O vacancy in low-density a-InGaZnO4 (density 5.24 g/cm³), 168-atom sample no. 7
functional: HSE06 (relaxed in HSE06)
remark: a learned potential made the glass; not checked against measurements; corrected for the glass's own relaxation; a lower path may be missing
macroscopic migration barrier, highest saddle on the easiest long-range path minus deepest-site energy, q = +2: 1.45 eV